Simulation summary

cubic C [#227], Cu on a lattice site, charge 0, spin 3/2, about Td symmetry, nucleus: C with 4 C at 1.53 to 1.54 Å, 5.05 Å from the atom with the most spin, mean of 12 alike; HSE06; A_iso(¹³C) 1.49 MHz; axial component b of the carbon-13 hyperfine tensor (A∥ = a + 2b) 0.41 MHz; spin density integrated over the atom's Voronoi cell 0.007 electrons; site-projected net spin of s character (PAW sphere) 0.001 electrons; p-orbital spin population in the atom's PAW sphere 0.004 electrons
Si-I, Sn on a lattice site complexed with interstitial C, charge -1, spin 1/2, about Cs symmetry, nucleus: C with 3 Si at 1.76 to 1.79 Å, part of the defect, 1.76 Å from the atom with the most spin; HSE06 (remark: probably depends on the cell's size); A_iso(¹³C) -0.50 MHz; axial component b of the carbon-13 hyperfine tensor (A∥ = a + 2b) 1.18 MHz; spin density integrated over the atom's Voronoi cell 0.006 electrons; p-orbital spin population in the atom's PAW sphere 0.001 electrons
zinc-blende SiC, Si vacancy complexed with interstitial H, 3C polytype, charge 0, spin 3/2, about C3v symmetry, nucleus: C with 4 Si at 1.88 to 1.90 Å, 2.91 Å from the atom with the most spin, mean of 3 alike; PBEsol on HSE06 geometries (remark: a state with opposed spins is lower; not HSE06's ground state); A_iso(¹³C) 5.16 MHz; axial component b of the carbon-13 hyperfine tensor (A∥ = a + 2b) 1.87 MHz; spin density integrated over the atom's Voronoi cell 0.052 electrons
beta-Si3N4, C substitutional on Si complexed with an O substitutional on N, charge -2, spin 1/2, on the N site with 3 Si at a mean 1.74 Å, about C1 symmetry, nucleus: C with 2 N at 1.45 to 1.46 Å and 1 Si at 1.95 Å, part of the defect and with the most spin; PBEsol on HSE06 geometries; A_iso(¹³C) 133 MHz; axial component b of the carbon-13 hyperfine tensor (A∥ = a + 2b) 68.5 MHz; spin density integrated over the atom's Voronoi cell 0.626 electrons
α-quartz SiO2 [P3221], C on O's site next to interstitial Cu, charge +1, spin 1, about C1 symmetry, nucleus: C with 2 Si at 1.79 Å and 1 Cu at 1.90 Å, part of the defect and with the most spin; DD-PBE0 on HSE06 geometries (remark: the ground state is unsure); A_iso(¹³C) 71.4 MHz; axial component b of the carbon-13 hyperfine tensor (A∥ = a + 2b) -24.7 MHz; spin density integrated over the atom's Voronoi cell 1.111 electrons